Computed values

compound & space group & system & theory & remark & calculated electronic band gap [eV] & experiment \\
\hline
tetragonal Pd$_5$SnSe$_2$ & I4/mmm & +1.5% biaxial strain in the (001) plane & r²SCAN+D3(BJ) & - & 0.00 & - \\
K2CaMgF6 & Fm-3m & on the lattice of Rb2CaMgF6 & PBE0-1/3 & - & 10.47 & - \\
AlSiS & R-3m & - & HSEsol & - & 1.47 & - \\
orthorhombic Sc$_3$GaInN$_5$ & Imm2 & - & HSEsol+SOC & - & 2.06 & - \\
cubic Cs$_2$RbRhCl$_6$ & Fm$\bar{3}$m & - & HSE06 & - & 3.51 & - \\
CdMg2SO2 & Cm & - & HSE06 & - & 1.65 & - \\
ScNaSSe & R3m & on the lattice of ScAgSSe & PBEsol & - & 1.65 & - \\
L12 NbCo$_3$ & Pm$\bar{3}$m & - & N12 & - & 0.00 & - \\
K2PtSe2 & Immm & +2.25% shear strain between [100] and [010] & DD-PBE0 & - & 2.20 & - \\
tetragonal CsNaIn$_2$Si$_2$ & P4mm & - & optB86b-vdW & - & 0.00 & - \\
orthorhombic HfZr$_3$C$_2$N$_2$ & Pmmm & on the lattice of HfTi3C2N2 & optB86b-vdW & - & 0.00 & - \\
trigonal Sc$_2$AlN$_3$ & P$\bar{3}$m1 & -1.5% biaxial strain in the (0001) plane & GW (G0W0@HSE06) & - & 1.69 & - \\
tetragonal GaAl$_3$Sb$_4$ & P$\bar{4}$m2 & - & HSE06@PBE & - & 1.39 & - \\
trigonal HgSe & P3$_2$21 & -2.25% uniaxial strain along [1-100] & HSE06 & doubtful: two programs disagree under PBEsol & 2.02 & unstrained HgSe (F-43m): band gap = 0.0 eV (zero-gap material) \\
orthorhombic SrCaMgAsSb & Cmc2$_1$ & - & sX-LDA & - & 1.27 & - \\
Cs2NaInI4 & P2/m & +2% biaxial strain in the (001) plane & r2SCAN & - & 3.01 & - \\
hexagonal Zr$_2$N$_2$Se & P6$_3$/mmc & at 12 GPa & TASK & - & 0.99 & - \\
Ti4ZrN4 & I4/m & -3% biaxial strain in the (001) plane & HSE06 & - & 0.00 & - \\
monoclinic CaMg$_3$Se$_4$ & Cm & -2.4% uniaxial strain along [010] & HSE12s & - & 3.54 & - \\
orthorhombic TaSnGe2 & #26 & - & HSE12 & - & 0.00 & - \\
MgLaAg2 & R-3m & - & SCAN+rVV10 & - & 0.00 & - \\
cubic PtAg$_3$ & Pm$\bar{3}$m & - & BLYP & - & 0.00 & - \\
hexagonal MoAlB$_4$ & P6/mmm & -1.6% uniaxial strain along [1-100] & r2SCAN & - & 0.00 & - \\
Au2In2B & Immm & on the lattice of Ir2In2B & LDA & - & 0.00 & - \\
triclinic Cd$_2$HgS$_2$Se & P1 & - & PBEsol0 & - & 1.90 & - \\
trigonal Ta$_2$ZrTiN$_4$ & P3m1 & - & HSE06 & - & 0.00 & - \\
tetragonal RuTiAl & I4mm & +4.5% shear strain between [110] and [001] & PBEsol+DMFT & - & 0.00 & - \\
Cd2PbS2Te & Imm2 & - & HSE06 & - & 1.70 & - \\
Al2SSe2 & Cc & - & TASK & - & 4.41 & - \\
orthorhombic FeNi$_5$ & Cmmm & on the lattice of PdNi5 & PBEsol+DMFT & - & 0.00 & - \\
K2ThBr6 & P-31m & - & r²SCAN+D3(BJ) & - & 4.50 & - \\
Sc2GaAlN4 & P4/mmm & at 2.5 GPa & HSE06 & - & 1.61 & - \\